Q: What does r2SCAN+rVV10 give for Tl2Ge2Se5 [C2/c]?
A: The m_e* is 1.00 m0.

Q: What does r2SCAN+rVV10 give for Ag2(SH)Cl [P4mm, tetragonal]?
A: The m_e* is 0.36 m0.

Task: estimate the DFT (r2SCAN) result for BiGaIr2S6 [P21/m, monoclinic].
Answer: m_e* 1.00 m0

Q: What does r2SCAN+rVV10 give for K2TcBr2Cl4 [C2/m, monoclinic]?
A: The m_e* is 3.10 m0.